{"compound": "Pb2SnSTe2", "space_group": "P3m1", "method": "CHGNet 0.3.0 (machine-learned potential)", "remark": "without LO-TO splitting", "maximum zone-center phonon frequency (no LO-TO splitting) [cm⁻¹]": 145}
{"compound": "MgZn2S3", "space_group": "No. 156", "system": "at 2 GPa", "method": "HSE06", "calculated band gap E_g [eV]": 3.68}
{"compound": "KZn2AlS4", "space_group": "No. 121", "method": "PBEsol", "average volume per atom [Å³ per atom]": 21.8}
{"compound": "Cu3VS3Te", "space_group": "R3m", "method": "optB88-vdW", "hole conductivity effective mass (directional harmonic mean) [mₑ]": 0.593}
{"compound": "gamma′-Ni3Ga", "method": "PBEsol", "net magnetization [μB per atom]": 0.19, "observed": "Ni3Ga (Pm-3m): saturation moment per atom 0.122 μB (doped with 1 at.% Fe; printed per Fe atom, magnetization)"}
{"compound": "IrCuAl2", "space_group": "No. 186", "method": "PBEsol", "remark": "without LO-TO splitting", "maximum zone-center phonon frequency (no LO-TO splitting) [cm⁻¹]": 385}
{"compound": "Ga2InAsS3", "space_group": "Cm", "method": "LDA", "electron band mass [mₑ]": 0.12}
{"compound": "SnSi3", "space_group": "Pmn21", "method": "r2SCAN", "calculated band gap E_g [eV]": 0.39}